Formula; Space group; Theory; Wavelength of the dip in R(λ) [nm]; Reflectivity at the dip [%]
Sb3Te2S2; C2/m; r2SCAN+rVV10; 530; 54
Sc4SiCSb; Cmcm; r²SCAN; 470; 39
Sc2NbCu; P4/mmm; r²SCAN; 460; 48
Y6Ag5Al; Cmmm; r²SCAN; 390; 34
BaMg3In2; P6_3/mmc; r²SCAN; 480; 56
ψ-Au3In2; -; r²SCAN; 520; 69
Hf2TiNi9; P4/mmm; r²SCAN; 480; 60
Ti2Fe2Co2InGa; P-4m2; r²SCAN; 650; 45
Ta10W; C2/m; r²SCAN; 560; 39
LaZn2Sb2; P-3m1; r2SCAN+rVV10; 400; 43
Dy6FeSb2; P-62m; r2SCAN+rVV10; 460; 35
NbBe3; R-3m; r²SCAN; 490; 51
Ca2Ni3Ge; R-3m; r²SCAN; 400; 34
Sn7Te10; R-3m; r2SCAN+rVV10; 600; 42
Ag4TeSe; Amm2; r²SCAN; 560; 31
V2MoCr2; R-3m; r²SCAN; 430; 58
MgNi2Cu3; P6/mmm; r²SCAN; 560; 50
YFe2Si2B; P4/mmm; r²SCAN; 480; 40
Hf2Pt9Sb; P4/mmm; r²SCAN; 740; 51
Y2ScZnC; P4/mmm; r²SCAN; 610; 37
YNi2AsN; Cmcm; r²SCAN; 460; 36
Zr2NiPdAg2In2; P-4m2; r²SCAN; 420; 41
Zr4SiTe5; C2/m; r2SCAN+rVV10; 430; 33
Cu2Zn3; P-3m1; r²SCAN; 420; 47
CaLa2Al9; R-3m; r²SCAN; 480; 64
TiCo2Zn; Fm-3m; r²SCAN; 560; 50
RhGeS3; P2_1/m; r2SCAN+rVV10; 520; 39
Mg8Ir2In; Cm; r²SCAN; 560; 60
LaCuIn; P-62m; r²SCAN; 730; 56
Ca2NiCu; P2_1/m; r²SCAN; 420; 51
Y3RhAl3Sn2; P-62m; r²SCAN; 400; 46
CaNi2Sb; R-3m; r²SCAN; 520; 39